First-principles data

* Ta2O5 (Cmmm), +1.5% biaxial strain in the (001) plane: PET-MAD-S 1.6 (machine-learned potential) lowest q = 0 optical phonon frequency ν_opt (minus sign if imaginary) -83.10 1/cm
* Pd3PtGe2Si2 (Pm), +0.5% uniaxial strain along [100]: PBEsol N(E) within ~0.2 eV of EF 0.259 states/eV per atom, energy relative to the unstrained structure 0.120 meV per atom, uniaxial stress (tension positive) 0.481 GPa
* Cr2Si (P-3m1), -0.8% biaxial strain in the (11-20) plane: PBE (remark: doubtful) volume per atom 12 Å³ per atom
* NiRu (P4/mmm), on the lattice of NiFe: r2SCAN total magnetic moment per atom 0.0 μB/atom